DFT results

LiMg₆CrO₈ (#123) | HSE06 | ρ_calc 3.78 g/cm3 | formation energy with respect to competing phases 52 meV atom⁻¹
ZnWO4 (P2/c) | r²SCAN+U+rVV10 | ρ_calc 7.99 g/cm3 | formation energy with respect to competing phases -72 meV atom⁻¹ [expt.: density = 7.8 g/cm³ (experimental density)]
CoAl₂₄B₇N₃₂ (#1) | r2SCAN | ρ_calc 3.28 g/cm3 | formation energy with respect to competing phases 214 meV atom⁻¹ | cohesive energy Ec 5.80 eV per atom
Co₃CuGa₄ (#47) | r2SCAN | ρ_calc 8.89 g/cm3 | formation energy with respect to competing phases 41 meV atom⁻¹ | cohesive energy Ec 3.82 eV per atom | DOS at EF 0.26 per eV per atom
DyMnOs (#63) | r2SCAN | ρ_calc 12.65 g/cm3 | formation energy with respect to competing phases -49 meV atom⁻¹ | DOS at EF 0.81 per eV per atom
Sr2NiScPO3 (P4/nmm) | PBEsol | ρ_calc 4.90 g/cm3 | formation energy with respect to competing phases -4 meV atom⁻¹ | DOS at EF 0.19 per eV per atom
Rb2TiTe2Se (P-1) | r²SCAN+rVV10 | ρ_calc 3.93 g/cm3 | formation energy with respect to competing phases 25 meV atom⁻¹ | cohesive energy Ec 3.59 eV per atom
CdZn₂Te₃ (#9) | r2SCAN | ρ_calc 5.66 g/cm3 | formation energy with respect to competing phases 6 meV atom⁻¹ | cohesive energy Ec 2.37 eV per atom
AgCdGaTe3 (Cc) | r²SCAN+rVV10 | ρ_calc 5.89 g/cm3 | formation energy with respect to competing phases 15 meV atom⁻¹ | cohesive energy Ec 2.86 eV per atom
tetragonal YOF (#129) | r2SCAN | ρ_calc 5.14 g/cm3 | formation energy with respect to competing phases 17 meV atom⁻¹ | cohesive energy Ec 6.81 eV per atom [expt.: YOF (rhombohedral, R-3m): density = 5.23 g/cm³ (powder, X-ray density, X-ray diffraction)]
HoAgSeS (#156) | r²SCAN+rVV10 | ρ_calc 6.57 g/cm3 | formation energy with respect to competing phases 41 meV atom⁻¹
Cu₂AlBO₄ (#82) | r2SCAN | ρ_calc 5.05 g/cm3 | formation energy with respect to competing phases 197 meV atom⁻¹ | cohesive energy Ec 5.48 eV per atom